[r2SCAN] SrCo₂P₄ (#139): interband ε2 (0.5 eV) = 32, interband ε2 (0.75 eV) = 18, interband ε2 (1 eV) = 12, interband ε2 (1.25 eV) = 11, interband ε2 (1.5 eV) = 9.0, interband ε2 (2 eV) = 14
[r2SCAN] Y7In3C2 (Cmmm): interband ε2 (3 eV) = 13, interband ε2 (5 eV) = 7.4
[r2SCAN] PdPt₂Ag (#123): interband ε2 (0.5 eV) = 98, interband ε2 (0.75 eV) = 65, interband ε2 (1 eV) = 38, interband ε2 (1.25 eV) = 32, interband ε2 (1.5 eV) = 26, interband ε2 (2 eV) = 17
[r2SCAN] LaYPtZn (#38): interband ε2 (0.5 eV) = 86, interband ε2 (0.75 eV) = 51, interband ε2 (1 eV) = 39, interband ε2 (1.25 eV) = 28, interband ε2 (1.5 eV) = 22, interband ε2 (2 eV) = 11
[r2SCAN] MgHfIr₂ (#225): interband ε2 (0.5 eV) = 86, interband ε2 (0.75 eV) = 76, interband ε2 (1 eV) = 64, interband ε2 (1.25 eV) = 52, interband ε2 (1.5 eV) = 39, interband ε2 (2 eV) = 14
[r2SCAN] Ba2Pd4PtSn3 (P-4m2): interband ε2 (3 eV) = 6.3, interband ε2 (5 eV) = 5.3
[r2SCAN] Y₂NiPt₃Al₂ (#156): interband ε2 (3 eV) = 9.5, interband ε2 (5 eV) = 6.7
[r2SCAN] Ba₂MgNiIn₆ (#166): interband ε2 (0.5 eV) = 47, interband ε2 (0.75 eV) = 34, interband ε2 (1 eV) = 43, interband ε2 (1.25 eV) = 39, interband ε2 (1.5 eV) = 36, interband ε2 (2 eV) = 22
[r2SCAN] Er₂Ru₃Si₅ (#72): interband ε2 (0.5 eV) = 32, interband ε2 (0.75 eV) = 28, interband ε2 (1 eV) = 26, interband ε2 (1.25 eV) = 19, interband ε2 (1.5 eV) = 16, interband ε2 (2 eV) = 15
[r2SCAN] AuSnAs₂ (#12): interband ε2 (0.5 eV) = 19, interband ε2 (0.75 eV) = 26, interband ε2 (1 eV) = 33, interband ε2 (1.25 eV) = 35, interband ε2 (1.5 eV) = 30, interband ε2 (2 eV) = 21
[r2SCAN] Ba2Pd6InB (R-3m): interband ε2 (3 eV) = 8.7, interband ε2 (5 eV) = 5.0
[r2SCAN] AuCu3-type LuGa₃: interband ε2 (3 eV) = 15, interband ε2 (5 eV) = 6.8
[r2SCAN] Ni2RuRh (I-4m2): interband ε2 (3 eV) = 17, interband ε2 (5 eV) = 5.8
[r2SCAN] Y₆Pd₁₃Al₄ (#229): interband ε2 (0.5 eV) = 76, interband ε2 (0.75 eV) = 59, interband ε2 (1 eV) = 56, interband ε2 (1.25 eV) = 26, interband ε2 (1.5 eV) = 17, interband ε2 (2 eV) = 14
[r2SCAN+rVV10] NaHgSb (P63mc): interband ε2 (3 eV) = 14, interband ε2 (5 eV) = 6.7
[r2SCAN] NiAs-type BeTe (P63/mmc): interband ε2 (0.5 eV) = 2.3, interband ε2 (0.75 eV) = 1.5, interband ε2 (1 eV) = 0.76, interband ε2 (1.25 eV) = 0.55, interband ε2 (1.5 eV) = 0.34, interband ε2 (2 eV) = 11
[r2SCAN] CaPd₂PtB (#99): interband ε2 (3 eV) = 12, interband ε2 (5 eV) = 4.8
[r2SCAN] Sc₂AuGa (#123): interband ε2 (0.5 eV) = 31, interband ε2 (0.75 eV) = 27, interband ε2 (1 eV) = 26, interband ε2 (1.25 eV) = 31, interband ε2 (1.5 eV) = 26, interband ε2 (2 eV) = 16
[r2SCAN] Sc3RhC4 (Immm): interband ε2 (3 eV) = 12, interband ε2 (5 eV) = 9.0
[r2SCAN+rVV10] CaPdBi2 (Cmcm): interband ε2 (3 eV) = 11, interband ε2 (5 eV) = 7.9
[r2SCAN] BaAlSn₃ (#107): interband ε2 (3 eV) = 18, interband ε2 (5 eV) = 5.2
[r2SCAN] YSc₃Cu₄ (#123): interband ε2 (3 eV) = 7.2, interband ε2 (5 eV) = 7.6
[r2SCAN] W2SiP (P4mm): interband ε2 (0.5 eV) = 56, interband ε2 (0.75 eV) = 26, interband ε2 (1 eV) = 16, interband ε2 (1.25 eV) = 14, interband ε2 (1.5 eV) = 13, interband ε2 (2 eV) = 16
[r2SCAN] BaCa₂MgPt (#123): interband ε2 (3 eV) = 5.8, interband ε2 (5 eV) = 3.5